Computed values

According to HSE06, PuCa2BaCl8 (P2/m) has a calculated min. direct gap of 1.63 eV.

At the r²SCAN+rVV10 level, LiCe2Br8 (C2/m) shows a 5d-projected electron count per Ce site in the occupied bands of 1.8, a 4f-projected electron count per Ce site in the occupied bands of 1.1, a Ce 4f-band center vs. EF (occupied states) of -0.86 eV, a 4p-projected electron count per Br site in the occupied bands of 5.3 and a Br 4p-band center vs. EF (occupied states) of -2.26 eV.

According to r2SCAN, ZrMgN2 (Pnma) has a K0 of 160 GPa.

At the r²SCAN+rVV10 level, Sc2PBr2 (P-3m1) shows a density of states at the Fermi level of 0.29 per eV per atom.

According to r²SCAN+rVV10, Na3BiO(OH)4·2H2O (P-1) has a Vzz at the Bi nucleus of -77.5 ×10²¹ V/m², an EFG asymmetry (Bi) of 0.14, an abs(CQ) for Bi of 791 MHz and a highest Bi NQR frequency of 132 MHz.

According to r2SCAN, AlAgPd6 (P4/mmm) has a Vzz at the Ag nucleus of 0.76 ×10²¹ V/m², an EFG asymmetry (Ag) of 0.00, a Vzz at the Al nucleus of -0.47 ×10²¹ V/m², an EFG asymmetry (Al) of 0.00, an abs(CQ) for Al of 1.66 MHz and a highest Al NQR frequency of 0.497 MHz.

According to r2SCAN, Ti4ZnN3 (P6_3/mmc) has a CIELAB lightness of 82, a color coordinate a* of 1, a b* of 4 and a chroma (C*ab) of 5.

At the r2SCAN level, CrFe3Pd12 (P4/mmm) shows a volume per atom of 14 Å³/atom.